Simulation summary

According to harmonic transition-state theory on rev-vdW-DF2, CH3CH2I(a) → CH3CHI(a) + H(a) on the Mo(110) surface with a preadsorbed fluorine density of 10.7 atoms/nm² (1.12 nm² cell) (remark: this method missed its lab check on clean surfaces' barriers; the layer rearranges into a higher form than its reference, and a lower one may exist; an adsorbed state may be short-lived; the layer has a lower arrangement that the search missed) has a log10 of the backward rate constant in site⁻¹ s⁻¹ at 300 °C and unit coverages of 3.4.